## gaseous Hf(MeCp)2, name: bis(methylcyclopentadienyl)hafnium
PBE0-D3(BJ)//ωB97X-D3(BJ) results
remark: not checked against measurements; more diffuse functions might bind the anion more
anion vertical detachment energy: 0.26 eV

## amorphous oxide of In and Zn in the atomic ratio 1:5, In atom (bonded to 6 O; 2.85 Å from the defect) at an O vacancy (charge +2; the missing O was bonded to 2 In and 2 Zn; nearest metals In at 1.8 Å, Zn at 2.2 Å, Zn at 2.5 Å, In at 2.9 Å and Zn at 3.2 Å)
HSE06 on r2SCAN geometries results
remark: such values missed their lab check, which had only other elements; a learned potential made the glass
quadrupole coupling C_Q of ¹¹⁵In: 190 MHz

## B4 ZnO, Pt dopant on a Zn site (Pt_Zn), charge +1, spin 1/2, about Cs symmetry, nucleus: O with 4 Zn at 1.98 to 1.99 Å, 3.4 Å from the atom with the most spin
HSE06 results
principal ¹⁷O hyperfine value (smallest in size): -9.05 MHz
principal ¹⁷O hyperfine value (middle in size): -9.07 MHz
principal ¹⁷O hyperfine value (largest in size): -16.2 MHz
core-polarization part of the isotropic ¹⁷O hyperfine coupling: 1.68 MHz

## Ta_Mo–H_ad complex in free-standing monolayer 2H-MoS2
HSE06 results
remark: the same atoms are lower as another defect; such sites, shapes and spins missed their lab check
net spin moment (charge 0): 0.0 μB
distance from the Ta atom to its nearest neighbour, S (charge 0): 2.42 Å
Bader charge of the Ta atom (charge 0): 1.85 e
distance from the H atom to its nearest neighbour, S (charge 0): 1.35 Å
height of the H atom above the sheet's outer atomic plane (charge 0): 1.26 Å
Bader charge of the H atom (charge 0): 0.09 e

## NbPd2 (Immm)
RPBE + Boltzmann transport results
remark: the same calculation in r2SCAN missed its lab check
electron mean free path at 295 K, as ρλ over the phonon-limited resistivity (along a): 5.64 nm
electron mean free path at 295 K, as ρλ over the phonon-limited resistivity (along b): 7.08 nm
electron mean free path at 295 K, as ρλ over the phonon-limited resistivity (along c): 7.05 nm
current-weighted electron mean free path at 295 K (along a): 7.04 nm
current-weighted electron mean free path at 295 K (along b): 7.55 nm
current-weighted electron mean free path at 295 K (along c): 8.12 nm

## 2×2 Al-adatom reconstruction of clean AlN(0001), reaction H2O(g) → OH* + H* (dissociative adsorption; OH goes to the Al rest atom and H to the Al adatom) at an adatom and the nearest rest atom (bare Al and bare Al), simulation box cross-sectional area: 1.00 nm2
rev-vdW-DF2//r2SCAN+rVV10 results
remark: r2SCAN+rVV10 missed its lab check on barriers
activation barrier (from the adsorbed state): 0.28 eV
transition-state energy (relative to the separated reactants): -1.39 eV
reverse barrier: 1.19 eV

## layered hexagonal (held flat) AlN with Ca on 25% of the cation sites and Zr on 25% of the cation sites, stress-free, one quasi-random Al24Ca12Zr12N48 cell
r2SCAN+rVV10 results
remark: not checked against measurements
energy relative to the wurtzite phase: 107.2 meV per formula unit

## surface dissociation step CH3* + * → CH2* + H* on Al/Rh-terminated RhAl(110)
r2SCAN+rVV10//rev-vdW-DF2 results
remark: the same calculation in rev-vdW-DF2 missed its lab check
activation barrier from the adsorbed reactant: 0.70 eV

## aluminum-terminated CsCl-type NiAl(111) with an atomically flat, uncontaminated surface, primitive surface unit cell
PBEsol + Boltzmann transport results
remark: the same calculation in r2SCAN missed its lab check on pure metals
diffuseness 1 - p of electron scattering (share of drift momentum lost, 0 if specular): 0.767
added resistivity times thickness per surface of a thick film: 12.01 μΩ cm nm
diffuseness 1 - p of electron scattering (share of drift momentum lost, 0 if specular) (before relaxation): 0.772
added resistivity times thickness per surface of a thick film (if it were fully diffuse): 15.65 μΩ cm nm

## a-SiO2 (4.1 OH/nm²), band of the rock of CH3 bonded to N (mixed with the antisymmetric N-C stretch of CH3 bonded to N; the 4th highest in wavenumber of 4 such; one mode per cell) at the reacting site after the step O-H* + O-Hf(C5H5)(NMe2)2* → (O)2Hf(C5H5)(NMe2)* + HNMe2 (earlier: HfCp(NMe2)3 binds at O-H and loses NMe2 as HNMe2), computational cell 1.5 nm² in area
r2SCAN+rVV10 results
remark: such values missed their lab check in r2SCAN+rVV10; one small patch, and a learned potential made the glass; the product may have lower forms
harmonic wavenumber: 1070 cm-1
harmonic wavenumber with D in place of H: 831 cm-1

## one Fe atom on a free-standing pristine PtS2 monolayer with the octahedral 1T structure, at the first-order saddle point of the penetration path
r2SCAN+rVV10 results
distance from the sheet's mid-plane: 0.38 Å
Bader charge of Fe: 1.13 e
Hirshfeld moment of Fe: 3.50 μB
net spin moment: 6 μB
shortest Fe-S distance: 2.24 Å
shortest Fe-Pt distance: 2.39 Å

## O-site vacancy in amorphous quaternary In–Ga–Zn–O, In:Ga:Zn = 2:3:1, 174-atom model no. 3
DD-PBE0 results
remark: a learned potential made the glass; not checked against measurements
transition level below conduction band (+2/0, between each charge's most stable site): 0.35 eV